With DD-PBE0 on HSE06 geometries, we obtain for P on Si's site next to a vacancy of Si in alpha-quartz SiO2 (P3221) (charge 0, spin 1/2, about C1 symmetry, nucleus: O with 1 O at 1.33 Å, part of the defect and with the most spin) an isotropic hyperfine interaction with the oxygen-17 nucleus of -63.7 MHz, an anisotropic ¹⁷O hyperfine coupling constant b (A∥ = a + 2b) of -128 MHz, a CQ(¹⁷O) of 20.8 MHz and a Voronoi atomic spin population ρ of 0.766 electrons.
With r2SCAN meta-GGA, we obtain for Hf-vacancy-assisted migration of Hf-site Ti in monoclinic HfO₂ (P2₁/c) (path: the lowest for long-range travel along one line, charge -4) (remark: a rival form or path lies close; not checked against measurements) a lowest principal component of the activation elastic dipole tensor, transition state minus the orientation average of the ground state (positive if the crystal expands) of -4.9 eV, a second-largest eigenvalue of the migration dipole tensor P_sad − ⟨Pgs⟩, ground state averaged over its orientations, positive sign for dilation of 6.1 eV and a ΔP_max, largest principal elastic dipole of the transition state after subtracting the orientation-averaged ground-state dipole (positive for dilatation of the crystal) of 10.8 eV.
Calculations on an unsupported (001) film with a thickness of 0.59 nm, made of TaAs (I4₁md) (asymmetric slab of 4 atomic layers, Ta-terminated top surface) with r2SCAN meta-GGA (remark: magnetic here, unlike the bulk, perhaps spuriously) yield a g(EF), electronic density of states per atom at the Fermi level of 0.604 states/(eV atom).
Calculations on an In atom (bonded to 5 O; to 6 O without the defect; 2.77 Å from the defect) at an O vacancy (charge +2; the missing O was bonded to 3 In and 1 Ga; nearest metals In at 2.2 Å, Ga at 2.3 Å, In at 2.3 Å, In at 2.8 Å and Ga at 3.1 Å) in amorphous In-Ga oxide (In:Ga = 3:1) with r2SCAN meta-GGA (remark: not checked against measurements; a learned potential made the glass; without the cell's charged background, about 0.2 eV higher per unit of positive charge; with the core hole its sign may differ) yield an initial-state In 1s core-level binding energy shift relative to the In average in the defect-free film of -0.13 eV and an In 1s binding energy shift in the initial-state approximation, relative to the same atom without the defect of 0.18 eV.
With DD-PBE0 on HSE06 geometries, we obtain for an O–O defect pair (Oᵢ–Oᵢ) in monoclinic ZrO₂ (charge +1, spin 1/2, about C1 symmetry, nucleus: O with 1 O at 1.36 Å and 3 Zr at 2.20 to 2.39 Å, 1.36 Å from the atom with the most spin) an isotropic hyperfine interaction with the oxygen-17 nucleus of -17.3 MHz, an anisotropic ¹⁷O hyperfine coupling constant b (A∥ = a + 2b) of -32.3 MHz, a CQ(¹⁷O) of -15.4 MHz and a Voronoi atomic spin population ρ of 0.163 electrons.
Calculations on randomly located oxygen interstitial defects (O_i) in Al₂Cu (I4/mcm) (11.9 defects per 100 lattice sites) with r2SCAN on PBEsol geometries (remark: a cell changed shape, which a film might not allow) yield a g(EF), electronic density of states per atom at the Fermi level of 0.27 states/(eV atom).
With r2SCAN + T-matrix and Boltzmann transport, we obtain for a Co-on-In substitution (CoIn) in GaInZnO₄ (R3m) (ordered supercell, charge state 0, 1E+20 defects/cc, isotropic average) (remark: this method missed its lab check; the real, disordered material conducts heat much less well) a phonon thermal conductivity at 300 K with the defect's mass mismatch but unchanged force constants of 23.8 W/mK and a lattice thermal conductivity at 300 K with defect scattering from force-constant changes only of 23.5 W/mK.
With r2SCAN + spin-orbit coupling, we obtain for PtLi₂ (P6/mmm) (DFT-r2SCAN optimised crystal structure) (remark: the lattice has imaginary phonons at 295 K in one or more functionals) a ⟨vF⟩ of 8.88 ×10⁵ m/s.
Calculations on the gas-phase reaction Mo(OtBu)6 → Mo(OH)(OtBu)5 + Me2C=CH2 with r2SCAN-D4//PBE0-D3(BJ) (remark: not checked against measurements) yield an enthalpy of activation, ΔH‡, at T = 298 K for one step of 174.8 kJ/mol.
With one-shot HSE06 on r2SCAN+rVV10 orbitals and geometries, we obtain for a freestanding anatase (I41/amd) TiO₂ (001) slab with 6 cation layers (2×2 surface supercell (57 Å²), each surface carrying 2 additional O as peroxo species) (remark: not checked against measurements; the k-mesh can miss a band edge) an ionization energy averaged over both surfaces of 7.62 eV.
With r2SCAN+rVV10, we obtain for the ligand transfer F* + Al(CH3)3 → CH3* + AlF(CH3)2, which hands CH3 to a top Ga atom (originally bonded to 3 F and 2 O; already with 1 CH3 in place of as many F) on fluorinated β-Ga2O3(010), with 11.6 F per nm² (1.37 nm² cell) (remark: a ligand has nearly transferred in the adsorbed state; the surface is metastable, as it has a lower form) a ΔZPE_ads (before reaction) of 0.06 eV.
Calculations on the gas-phase dissociative electron attachment e⁻ + AsH2(OtBu) → AsH2 + OtBu⁻ with PBE0-D3(BJ)//ωB97X-D3(BJ) (remark: not checked against measurements) yield a minimum energy thermochemically required for the reaction at 0 K of 1.00 eV.